First-principles data

monoclinic In<sub>2</sub>Al<sub>5</sub>AsSb<sub>3</sub>P<sub>3</sub> (Cm) by PBE+D3(BJ) (remark: doubtful: it includes the strain energy of another functional's geometry) -> alloy formation enthalpy from the P1 parent compounds In<sub>2</sub>Al<sub>5</sub>AsSb<sub>6</sub> and In<sub>2</sub>Al<sub>5</sub>AsP<sub>6</sub> 31.61 meV/atom